Simulation summary

compound & symmetry & system & method & remark & ΔEf [eV per atom] \\
\hline
Ag4Sb & C2/m, monoclinic & - & r²SCAN & - & 0.05 \\
Mn2SiGe & P2_1, monoclinic & - & PET-OMat-S (machine-learned potential) & - & -0.28 \\
CaPuO4 & R-3m, rhombohedral & - & r²SCAN & - & -3.06 \\
NaCuC2 & P4/mmm & - & HSE06 & - & 0.29 \\
Ti5VC2 & Pm, monoclinic & - & GGA-PBEsol & - & -0.43 \\
ZrTaTi6 & Amm2, orthorhombic & - & GGA-PBEsol & - & 0.05 \\
HfMn2Ga4 & Immm & - & SevenNet-0 (machine-learned potential) & - & -0.14 \\
VW3Se5Te3 & P3m1, trigonal & - & rVV10 & - & -0.15 \\
C26H12Se8 & P-1, triclinic & - & PET-MAD-S 1.6+D3(BJ) (machine-learned potential) & - & 0.21 \\
corundum-type Mg4Ta2O9 & - & P-3c1 ordering, 50% unlike pairs & SevenNet-l3i5 (machine-learned potential) & - & -2.83 \\
Cu2GaAlSe4 & Aem2, orthorhombic & - & PET-OMAD-S (machine-learned potential) & - & -0.49 \\
Zr2RuSi3 & P6_3/mmc, hexagonal & - & HSE06 & - & -0.85 \\
TaVIr6 & P-6m2 & - & r²SCAN & - & -0.63 \\
ZnInGaSnN4 & Aem2, orthorhombic & Cm ordering, 100% unlike pairs & AM05 & doubtful: it includes the strain energy of another functional's geometry & -0.24 \\
Cd2Hg4S5Se & P3m1, trigonal & - & GGA-PBEsol & - & -0.31 \\
Sc6PtS2 & P-62m & - & SCAN+rVV10 & doubtful: it includes the strain energy of another functional's geometry & -1.20 \\
BaMgO2 & P4/mmm, tetragonal & - & MACE-MPA-0 (machine-learned potential) & - & -2.12 \\
YSi3 & I4/mmm, tetragonal & - & r²SCAN & - & -0.33 \\
InSH & Pm, monoclinic & - & mBEEF & doubtful: it includes the strain energy of another functional's geometry & -0.43 \\
NbIr2Al & Fm-3m, cubic & - & r²SCAN & - & -0.60 \\
InAl3N3P & Cm, monoclinic & - & r²SCAN & - & -0.77 \\
Pb2ZnS3 & Immm & - & LDA & - & -0.56 \\
Hg3Be4S3Te4 & R3m, rhombohedral & - & r²SCAN & - & -0.35 \\
TaZnTl2 & P4/mmm, tetragonal & - & optB88-vdW & doubtful: it includes the strain energy of another functional's geometry & 0.61 \\